Crystal & Space group & Case & Method & Remark & Result \\
\hline
amorphous In-Ga-Zn-O (In:Ga:Zn = 1:1:4) & - & Zn atom (bonded to 4 O; 3.57 Å from the defect) at interstitial H (charge -1; as a hydroxyl; nearest metals Zn at 2.2 Å, Zn at 2.4 Å, Zn at 2.4 Å, Ga at 2.6 Å and In at 2.9 Å) & DFT (r2SCAN) & such values missed their lab check; a learned potential made the glass; it may ionize in a larger cell; metals trap two of the electrons, and in HSE06 such forms are almost never as stable as charge +1 & ⁶⁷Zn NMR quadrupolar coupling parameter C_Q 17.8 MHz; electric field gradient asymmetry parameter 0.51 \\
isolated neutral N–Nb atom pair & - & most stable electronic state found, E = 0 for the dissociated atoms & scalar-relativistic CCSD(T) & not checked against measurements; less sure, as one determinant describes the pair poorly & interatomic potential energy U(r) at r = 0.8 Å 113.2 eV \\
cubic aluminium antimonide & F-43m & P substituting for Al, Δμ_i = 0 for all elements, relative to the elemental phases & r2SCAN+rVV10 with HSE06 band edges & not checked against measurements & ΔH_f (E_F = E_VBM + E_g/2) 2.22 eV; lowest-formation-energy charge state at midgap 0.00 e \\
the gas-phase reaction BiCl2(NHtBu) → BiCl2 + NHtBu & - & - & PBE0-D3(BJ) & not checked against measurements & bond dissociation enthalpy (BDE) at 298 K 211.7 kJ mol⁻¹; ΔS(298 K, 1 bar) for the reaction 188 J/(mol K) \\
the gas-phase dissociative ionization e⁻ + MoBr(CO) → Mo(CO) + Br⁺ + 2 e⁻ & - & - & B2GP-PLYP-D3(BJ)//ωB97X-D3(BJ) & not checked against measurements & thermochemical threshold E_th(0 K) 16.00 eV \\
gas-phase dissociative electron attachment e⁻ + GeH3Et → GeH3⁻ + C2H5 & - & - & r2SCAN-D4//ωB97X-D3(BJ) & not checked against measurements & thermochemical threshold E_th(0 K) 1.30 eV \\
Rh(CH2CHCH2)3(ads) → Rh(CH2CHCH2)2(CH2CHCH)(ads) + H(ads) on Rh(111) at a CH2CHCH2 precoverage of 3.2 nm⁻² & - & periodic surface cell of 1.57 square nanometres & optB88-vdW//rev-vdW-DF2 & the same calculation in rev-vdW-DF2 missed its lab check on clean surfaces' barriers; it binds differently on the clean surface & ΔΔE_TS (covered − clean, each vs. gas phase) 1.15 eV \\
trisilylamine adsorbed on Ru(0001), with a quarter layer of O in hcp hollows (2×2) & - & non-dissociative adsorption, θ = 0.99 nm⁻² & r2SCAN+rVV10 & at best metastable, as a reacted form is lower in r2SCAN+rVV10 & surface deformation energy 0.10 eV; E_def(adsorbate) 0.44 eV; interaction energy between the deformed adsorbate and the deformed surface -2.10 eV; E_ads,nl (nonlocal dispersion part of the adsorption energy) -0.68 eV \\
amorphous form of Ga2O3 & - & O atom (bonded to 3 Ga; 2.75 Å from the defect) at an O vacancy holding one H (charge -1; as H on metal; the missing O was bonded to 3 Ga; nearest metals Ga at 1.6 Å, Ga at 1.9 Å, Ga at 2.4 Å, Ga at 3.2 Å and Ga at 3.5 Å) & DFT (r2SCAN) & not checked against measurements; a learned potential made the glass; metals trap two of the electrons, and in HSE06 such forms are almost never as stable as charge +1; without the cell's charged background, about 0.2 eV higher per unit of positive charge; with the core hole its sign may differ & initial-state O 1s core-level binding energy shift relative to the O average in the defect-free film -0.29 eV; O 1s BE shift (initial state only, same atom, defective minus pristine) 0.02 eV \\
Si0.5Ge0.5(100)-(2×1):F (one F per dimer atom) & - & etch step (*Ge)(*Si)SiF2 + HF(g) → (*Ge)SiF3 + *SiH (HF breaking the Si-Si back bond; once the site has reacted with 1 F2), at the Si that starts bonded to F at 1.59, F at 1.59, Si at 2.34 and Ge at 2.38 Å, whose 2.34 Å bond breaks, 1.22 nm² cell & r2SCAN+rVV10 & one random arrangement of the alloy & zero-point energy correction to the barrier relative to the adsorbed reactant -0.12 eV; ZPE correction to the transition-state energy relative to the separated reactants -0.04 eV; zero-point energy correction to the adsorption energy prior to reaction 0.08 eV; ZPE correction to ΔE_rxn (product relative to separated reactants) 0.04 eV \\
substitutional Mn on the Ni site at the Σ3 (112)[1-10] symmetric tilt grain boundary of CsCl-type NiAl & - & one solute per 0.80 nm² of boundary area & DFT (PBEsol) & not checked against measurements & solute-induced change in the work of separation per solute atom in the Rice-Wang model, lowest-energy site on either fracture surface (negative = embrittling) 0.06 eV \\
gaseous TiCpBr & - & name: bromo(cyclopentadienyl)titanium & binary-encounter-Bethe (BEB) theory on Hartree-Fock orbitals with an ωB97M-V threshold & not checked against measurements; Hartree-Fock's electronic state may differ from DFT's & σ_max (total electron-impact ionization) 18.2 Å²; electron energy at the peak of the ionisation cross section 70 eV \\
tetragonal Mg2Ir5AlB2 & P4/mbm & structure optimized with r2SCAN & DFT (r2SCAN) & - & Fermi velocity averaged over the Fermi surface 7.10 ×10⁵ m/s \\
a-Al2O3 (7.2 OH/nm²) & - & surface Al atom (bonded to 2 O, and to 2 F of the adsorbate; 0.5 Å below the adsorbate-free surface's top heavy atom) beside reacted F2 (split into 2 × F (on Al)), adsorbed at a surface density of 0.90 × 10¹⁴ per cm² & r2SCAN on r2SCAN+rVV10 geometries & one small patch, and a learned potential made the glass; the surface is metastable, as it has a lower form; other products may be lower & ground-state Bader charge of Al 2.50 e; Bader charge of Al with the core hole (hole charge included) 3.03 e \\
amorphous HfSiO4 network & - & one Ar atom, guest in the most stable position of one cell, its centre 3.32 Å from the nearest atom of the empty glass, nearest guest–host pair Ar–O at 3.37 Å & rev-vdW-DF2 on r2SCAN+rVV10 geometries & not checked against measurements; a learned potential made the glass & solution energy E_sol (gas-phase reference, negative = bound) -0.27 eV \\
reaction TaCl5(AsH3)(g) + e⁻ → TaCl4(AsH3)⁻(g) + Cl(g) & - & - & B2GP-PLYP-D3(BJ)//ωB97X-D3(BJ) & not checked against measurements & thermochemical threshold E_th(0 K) 1.95 eV \\
P21/c-phase HfO2 with 6.25% of the cation sites taken by Al and 3.12% of the anion sites taken by F & - & σ = 0, single SQS configuration, Hf30Al2O62F2 & r2SCAN+rVV10 & not checked against measurements & Hill average of the bulk modulus, K_H 207 GPa; G_VRH 95 GPa \\
La-doped m-Hf0.5Zr0.5O2 (P21/c), 6.25 cat% La, with 1.56% compensating O vacancies & - & ε_xx = ε_yy = -2% referred to the polar phase's (001) plane, this phase's own lowest-energy orientation, one SQS realization, Hf15Zr15La2O63 & DFT (LDA) & not checked against measurements & mean static k value at fixed strain 18.3; static ε_zz at fixed strain, z along the film normal, the long axis along z and the twofold axis normal to z 15.9; one third of the trace of the optical dielectric tensor 5.18; lowest eigenvalue of the clamped static dielectric tensor 15.7; median principal value of the static relative permittivity tensor, constant strain 19.1; largest principal static relative permittivity ε^S 20.1 \\
a-HfO2 between ruthenium (0001) contacts & - & O atom (bonded to 2 Hf at 2.00 to 2.03 Å and 1 Ru at 2.32 Å; 2.4 Å into the amorphous HfO2 from the electrode's outer plane) in a stack & LAK ΔSCF on r2SCAN geometries & atoms' shifts narrowly missed their lab check; one small model of the interface; the stack has a lower, rebuilt form; the shift's zero is unsure by a few tenths of an eV & ΔBE(O 1s) vs. the mean in amorphous HfO2 at 3–5.5 Å from the metal -0.17 eV \\
N atom adsorbed on bare InP(110) & - & adsorbate surface density 0.68 × 10¹⁸ m⁻² & r2SCAN+rVV10 & a bond of the surface opens & surface deformation energy 1.42 eV; interaction energy between the deformed adsorbate and the deformed surface -4.69 eV; E_ads,nl (nonlocal dispersion part of the adsorption energy) -0.06 eV; change in zero-point energy upon adsorption 0.09 eV; highest harmonic wavenumber of the adsorbate 933 cm⁻¹ \\
layered hexagonal phase of GaN with a gadolinium cation fraction of 8.33%, constrained to stay flat & - & in-plane lattice fixed to that of wurtzite (0001) at +2% biaxial strain, one Ga44Gd4N48 special quasirandom structure & HSE06 on r2SCAN+rVV10 geometries & not checked against measurements; 4f levels left out & highest occupied eigenvalue with the wurtzite film's set to zero (anion alignment) 0.40 eV; conduction-band edge referenced to that of the wurtzite film, with anion-site alignment 0.24 eV \\
amorphous SiBCN with 8 at.% H (Si28B24N54C8H10 model) & - & reaction B-N + HF → B-F + H-N of one molecule with one B-N bond, one typical bond, r(B–N) = 1.46 Å, CN(attacked B) = 3 N, CN(leaving N) = 1 B + 2 Si, θ at N = 81°, 83° relative to the bond & r2SCAN on r2SCAN+rVV10 geometries & barely checked against measurements; the glass is a bond-switching model; this glass's gap and easiest reactions may be those of defects; probably about 0.2 eV too low, to judge by coupled cluster on molecules; the highest of 2 saddles; a higher saddle may lie on the way & energy of the transition state with respect to the separated reactants (free molecule and glass) 0.97 eV \\
heavily doped SiGe (F-43m) with 3.12% substitution of Ge by P ([P] = 7.3×10²⁰ cm⁻³) & - & ordered-alloy model without spin-orbit coupling, periodic arrangement of neutral dopant atoms, undoped bulk r2SCAN cell dimensions & DFT (r2SCAN) & not checked against measurements & L-valley offset from the conduction band edge in the undoped material 0.421 eV; doping-induced change in the conduction valley offset E_L − E_c 0.007 eV \\
gaseous TiCl3(acac) & - & name: (acetylacetonato)trichlorotitanium & ωB97M-V//ωB97X-D3(BJ) & - & titanium 3d content of the orbital containing the added electron in the relaxed negative ion 75 %; chlorine 3p content of the orbital containing the added electron in the relaxed negative ion 13 %; residual weight of the relaxed anion's extra-electron orbital after projecting out the occupied free-atom shells 8 %; RMS radius of the excess-electron orbital in the relaxed anion 1.3 Å \\